compound & space group & case & method & remark & ⁹¹Zr dipolar hyperfine term T (A∥ = a$_{iso}$ + 2T) [MHz] \\
\hline
monoclinic zirconium oxide & P2$_{1}$/c & point defect $\mathrm{V_{Zr}}$, charge -3, spin 1/2, about C1 symmetry, nucleus: Zr with 7 O at 2.04 to 2.29 Å, 2.06 Å from the atom with the most spin & HSE06 hybrid DFT & this charge is never the stable one; the isotropic part lacks core polarization & -1.60 \\
ordered Hf$_{0.5}$Zr$_{0.5}$O$_{2}$ & Pc & $\mathrm{Al_{Zr}}$–$\mathrm{V_{O}}$, polar orthorhombic phase, Hf and Zr in alternate (001) planes, charge +2, spin 1/2, on the O site with 2 Hf and 2 Zr at a mean 2.19 Å, about C1 symmetry, nucleus: Zr with 7 O at 2.04 to 2.29 Å, 3.69 Å from the atom with the most spin & DD-PBE0 on HSE06 geometries & the isotropic part lacks core polarization & -0.25 \\